Crystal, Space group, Case, Theory, Remark, Result, experiment
LiNbO3, C2/c, -, PBE0@PBE, -, calculated band gap 6.3 eV, LiNbO3 (R3c): optical gap 3.7 eV (298 K)
LuBiTi2O6, P4/mmm, at 6 GPa, r2SCAN, -, atomic volume 12 Å³/atom, -
TaHg3, Pm-3m, -, PBE, -, atomic volume 20 Å³/atom, -
Re3Mo, P63/mmc, -, PBEsol, -, DOS within ~0.2 eV of E_F 1.040 states/eV per atom; relative energy E_rel (reference: Pmm2 structure) -1.82 meV/atom, -
Al4P2AsSb, Pmm2, -, PBEsol, -, ΔH_f -0.4 eV per atom, -
AlGa3O6, R3, "+2% (0001) biaxial strain, out-of-plane dimension fixed", MACE-MPA-0 (machine-learned potential), -, strain energy per atom 12.38 meV/atom; average in-plane stress (σ_xx + σ_yy)/2 (tensile > 0) 9.781 GPa, -
LiMn3O4, C2/m, -, PBE+U, -, atomic volume 10 Å³/atom, -
Pb3SnGe4, P-43m, -, PBE, -, ΔH_f 0.2 eV per atom, -
ZnAu, P63/mmc, -, MACE-MPA-0 (machine-learned potential), -, ΔH_f -0.2 eV per atom, ZnAu (Pm-3m): formation enthalpy -46.1 kJ/mol (298 K)
cubic VCaO3, Pm-3m, pressure: 3 GPa, LDA, doubtful, largest single-site spin moment (m_max) 0.213 Bohr magnetons, -
germanium monoselenide (GeSe), -, "freestanding sheet, ε_biax = +0.75% in plane", PBE, -, IP 5.2 eV, -
NbC, P-6m2, on the lattice of NbN, PBEsol, -, mean nearest-neighbour (NN) spacing 2.215 Å; mean bond length between the C site and its 6 nearest neighbours 2.215 Å, -